Computed values

compound; space group; case; functional; remark; relaxation volume (charge state -1, electron reservoir at the VBM) [Å³]; relaxation volume (charge state -1, electron reservoir at the CBM) [Å³]
ordered Hf0.5Zr0.5O2; Pc, no. 7; defect pair of substitutional F on the O site and substitutional Al on the Zr site, atomically ordered alloy, global-minimum geometry for each charge state q; r2SCAN meta-GGA; not checked against measurements; -0.2; -2.2